Calculated properties

r2SCAN gives an In atom (bonded to 6 O; 3.36 Å from the defect) at interstitial H (charge +1; as a hydroxyl; nearest metals Ga at 2.4 Å, Ga at 2.4 Å, Ga at 3.0 Å, Ga at 3.1 Å and In at 3.4 Å) in amorphous In-Ga oxide (In:Ga = 1:2) (remark: such values missed their lab check, which had only other elements; a learned potential made the glass) a C_Q (e²qQ/h) of ¹¹⁵In of 194 MHz and a quadrupole asymmetry parameter η of 0.44. r2SCAN+rVV10 predicts that the reaction WF5* → WF4* + F* (further dissociation; following WF6 → WF5* + F*; the grafted W is bonded to one N of the surface) on bare TiN(100) (1.16 nm² cell) (remark: its electronic state is in doubt) has a Bader charge on the reacting Ti atom in the transition state of 1.84 e, a Bader charge on the reacting W atom in the transition state of 2.05 e and a Bader charge on the reacting F atom in the transition state of -0.75 e. PBE0-D3(BJ)//ωB97X-D3(BJ) gives the gas-phase reaction CoCp(CO)2 + SiH(OSiH3)3 → CoH(CO)2 + Si(OSiH3)3(cyclo[CHCHCHCHCH]) (second reactant: a molecular model of a hydride; surface modeled: silica) (remark: not checked against measurements; spin-contaminated) a ΔH‡ (298 K, singlet path, vs. separated reactants) of 187.0 kJ/mol. HSE06 predicts that the Mn_{Ga}–Li_{Ga} complex in gallium nitride (charge -2, spin 2, about Cs symmetry, nucleus: Ga with 4 N at 1.89 to 1.96 Å, 3.15 Å from the atom with the most spin, mean of 2 alike) (remark: the isotropic part lacks core polarization) has a Fermi contact term for ⁶⁹Ga of 33.4 MHz and a Ga-69 dipolar hyperfine constant A_dip (A∥ = A_iso + 2A_dip) of 1.72 MHz. binary-encounter-Bethe (BEB) theory on G0W0 levels//ωB97X-D3(BJ) predicts that gaseous Ni(CO)3(NCMe) (name: (acetonitrile)tricarbonylnickel) (remark: not checked against measurements) has a total electron ionization cross section at 8 eV of 0.144 Å², a total electron ionization cross section at 10 eV of 0.762 Å², a total electron ionization cross section at 12 eV of 1.37 Å², a total electron ionization cross section at 15 eV of 2.39 Å², a total electron ionization cross section at 20 eV of 5.91 Å² and a total electron ionization cross section at 30 eV of 11.9 Å². PBEsol on HSE06 geometries predicts that the Si_{N}–Hf_{Si} complex in β-silicon nitride (P63/m) (q = 0, S = 1/2, 3-fold coordinated N site with a mean Si–N distance of 1.74 Å, approximate C1 symmetry) has a total net spin on hafnium atoms of 0.18 electrons, a total net spin on nitrogen atoms of 0.26 electrons and a total net spin on silicon atoms of 0.55 electrons. r2SCAN predicts that a freestanding 3.07 nm (100) film of cobalt monosilicide (P213) (thickness: 56 atomic layers, termination on both faces: Co/Si cut 1.32 Å above the next Co/Si layer, temperature: 300 K, current direction: more conductive in-plane <100>) (remark: not checked against measurements; magnetic here, unlike the bulk, perhaps spuriously; functionals differ widely on its moments) has a width-normalised Sharvin conductance G_Sh/W of 5.03 G₀/nm, a ballistic conductance per unit area of 0.127 ×10¹⁵ S/m², a ballistic conductance per unit area relative to bulk of 1.93, a conductivity ratio σ/σ_bulk assuming equal, constant relaxation times of 1.70 and a ratio of majority-spin to total ballistic conductance of 33 %. r2SCAN with a full core hole predicts that an O atom (neighbours In at 2.09 Å (which has 6 O), Zn at 2.15 Å (5 O), In at 2.21 Å (6 O), In at 2.29 Å (6 O)) in In-Ga-Zn oxide (amorphous, 3:1:2 metal atomic ratio) (quenched, defect-free, sample ID 7, 1 eV broadening applied, energy calibrant: measured ZnO peak) (remark: not checked against measurements; a learned potential made the glass) has an O K-edge σ_abs at peak 1 of 2 of 1.03 Mb and an O K-edge absorption cross section at the 2nd of 2 peaks of 0.84 Mb. r2SCAN with HSE06 band edges gives a Si_{Se} center in MgZn3Se4 (P-43m) (chemically ordered alloy) (remark: a further charge may be stable; a charge may not be stable) a minimum stable charge q_min of -2 e. r2SCAN gives F on C's site next to vanadium (V, which isn't a vacancy) on Si's site in 4H-SiC (P63mc) (in its lowest form at each charge) (remark: not checked against measurements) a charge-state transition level (0/-) referenced to the VBM of 2.24 eV, a pressure dependence of the (0/-1) level above E_V, d(E_T − E_V)/dP of 4 meV/GPa and a ∂(E_CBM − ε(0/-1))/∂P of -1 meV/GPa. r2SCAN ΔSCF on HSE06 geometries gives an Al atom (bonded to 4 O at 1.77 to 1.87 Å and 1 P at 2.64 Å; bonded to the added P; 1.5 Å into the amorphous Al2O3 from the interface) at a Si dangling bond (backed by two Si and one O) with P in place of the Si (charge -2; 0.5 Å into the Si from the interface) in a stack of Si(001)–Al2O3 interface (remark: atoms' shifts narrowly missed their lab check; one small model of the interface; includes a wider rearrangement of the stack; the defect has rebonded away from its first site; the frozen core made Al's shifts 12% off in test molecules) an Al 2p binding energy shift relative to the average inside the defect-free amorphous Al2O3 of -2.12 eV. LAK on r2SCAN geometries gives an O atom (of a hydroxyl; neighbours Zn at 2.01 Å (which has 4 O), In at 2.24 Å (4 O); H at 0.977 Å; 0.98 Å from the defect) at interstitial H (charge -1; as a hydroxyl; nearest metals Zn at 2.5 Å, In at 2.7 Å, Zn at 2.7 Å, Zn at 2.8 Å and In at 3.1 Å) in In-Ga-Zn oxide (amorphous, 2:1:3 metal atomic ratio) (remark: such values missed their lab check; a learned potential made the glass; metals trap two of the electrons, and in HSE06 such forms are almost never as stable as charge +1; includes a lasting rearrangement of the glass) a C_Q (e²qQ/h) of ¹⁷O of -5.93 MHz and a quadrupole asymmetry parameter η of 0.04. harmonic transition-state theory on RPBE//rev-vdW-DF2 gives the reaction Ru(C6H6)(chd)* → Ru(cyclo[CCHCHCHCHCH])(chd)* + H* on Al-terminated RuAl(100) precovered with 16.1 H per nm² (1.61 nm² cell, chd: 1,3-cyclohexadiene) (remark: the barrier may be too high, as the path starts above the reactants' lowest state; any barrier to entering the layer is left out; may be too fast, as any rise to the separated fragments isn't counted) a log10 γ (reaction probability per gas-phase collision with the surface, no blocking by the layer, 300 °C) of -15.0. LDA predicts that the tetragonal P42/nmc phase of ZrO2 with 1.56% of the O sublattice left vacant without charge compensation (epitaxially matched to polar-phase (111) at 0% in-plane biaxial strain, oriented to minimize its own energy, Zr32O63 cell) (remark: the same calculation in r2SCAN+rVV10 missed its lab check) has an energy relative to the polar orthorhombic Pca2_1 film of 10.5 meV per formula unit. r2SCAN on HSE06 geometries gives N on C's site next to N on C's site in C (Fd-3m) (charge +1, spin 1/2, about D3d symmetry, nucleus: C with 4 C at 1.53 to 1.54 Å, 3.74 Å from the atom with the most spin, mean of 6 alike) a spin density integrated over the atom's Voronoi cell of 0.005 electrons. HSE06 predicts that an H interstitial near the interface of fully strained Al0.5Ga0.5N on GaN(0001) (interface 1: Ga-face GaN(0001)/Al0.5Ga0.5N, 2.7 Å into GaN, coordination: 1 N (q = +1), 3 Ga (q = -1)) (remark: one site in one model) has a net spin moment of the cell at charge +1 of 0.00 μB, a length of the shortest bond formed by the H atom, with N, charge state +1 of 1.005 Å and an IAO partial charge on H (charge state +1) of 0.24 e. r2SCAN molecular dynamics gives the recoil ejection of O from the surface of bare a-InGaZnO4 (O kicked along the outward surface normal, bonded by 1 O-Zn and 2 O-Ga bonds, 0.90 Å beneath the topmost atom, 1.16 nm² supercell, T = 0 K) (remark: not checked against measurements; a learned potential made the glass; from the kinematics of one elastic head-on hit from behind, so not a sputtering threshold) a minimum He ion energy needed to transfer the threshold recoil energy of 12.2 eV, a minimum Ne ion energy needed to transfer the threshold recoil energy of 7.91 eV, a minimum Ar ion energy needed to transfer the threshold recoil energy of 9.56 eV, a minimum Kr ion energy needed to transfer the threshold recoil energy of 14.5 eV, a minimum Xe ion energy needed to transfer the threshold recoil energy of 20.2 eV and a critical electron-beam energy for recoil ejection of 54.1 keV. rev-vdW-DF2 gives tin replacing one molybdenum atom 4.6 Å below the tetragonal MoSi2(110) surface terminated by molybdenum and silicon (remark: this method missed its lab check on pure metals) a substitution energy referenced to solid α-Sn and solid Mo of 5.44 eV. r2SCAN predicts that a C_{Al} center in aluminum nitride (charge 0, Cs symmetry, atom: the defect's C, with 3 N as neighbours) has an Einstein frequency along the stiffest axis (all other atoms fixed) of 845 cm^-1, a middle principal Einstein frequency of the atom with the rest of the lattice held fixed of 830 cm^-1 and a lowest principal Einstein frequency of the atom with the rest of the lattice held fixed of 261 cm^-1. HSE06 gives H at an interstitial site in amorphous In-Sn-Zn oxide (In:Sn:Zn = 3:1:2 at. ratio) (site average, E_F at the conduction-band edge, referenced to ½H2) (remark: a learned potential made the glass; not checked against measurements) an E_form, charge state +1 of -1.10 eV and a formation energy E_form at net charge -1, using only hydride-type structures at net charge -1 of 1.35 eV. HSE06 predicts that V_In close to the interface of HfO2 and In-terminated InAs(001) (InAs side of interface 2 between the lower cation-terminated InAs(001) surface and HfO2, depth 0.2 Å, site bonded to 2 As and 3 O) (remark: one site in one model; one charge is only metastable; includes a wider rearrangement of the stack; the defect moves or rebonds away from this site; not converged with the cell's size; this method missed its lab check; includes rebonding) has a ΔQ = (Σ m_i ΔR_i²)^½ between charge states +1 and -1 of 64.7 amu^½ Å. r2SCAN molecular dynamics predicts that one impact of a neutral 5 eV Cl atom on Si(100)-(2×1), with one Br on each dimer atom (incident along the normal, aimed at a point 0.1 Å from the highest Si atom, on a line that passes 0.77 Å from Br 2.1 Å above the top and 0.10 Å from Si at the top, slab at 0 K, depths below the host's highest atom, negative above it) (remark: one trajectory, not a mean) has a depth of the projectile at t = 78.4 fs of -3.74 Å, a depth of the projectile at t = 98.9 fs of -3.99 Å, a depth of the projectile at t = 119.8 fs of -4.29 Å, a depth of the projectile at t = 140.8 fs of -4.60 Å, a depth of the projectile at t = 182.8 fs of -5.22 Å and a depth of the projectile at t = 203.8 fs of -5.51 Å. HSE06 predicts that the La_{Zr}–La_{Zr} complex in monoclinic zirconia (P21/c) (q = -1, S = 1/2, approximately C1 symmetry) (remark: this charge is never the stable one) has a total net spin on lanthanum atoms of 0.01 electrons, a total net spin on oxygen atoms of 1.03 electrons and a total net spin on zirconium atoms of -0.03 electrons. LAK on r2SCAN geometries predicts that a Ga atom (bonded to 4 O; 3.65 Å from the defect) at an O vacancy (charge 0; the missing O was bonded to 2 In and 2 Zn; nearest metals Zn at 1.4 Å, In at 1.8 Å, Zn at 2.3 Å, In at 3.1 Å and Zn at 3.2 Å) in In-Ga-Zn oxide (amorphous, 1:3:2 metal atomic ratio) (remark: such values missed their lab check; a learned potential made the glass) has a ⁷¹Ga NMR quadrupolar coupling parameter C_Q of -11.4 MHz.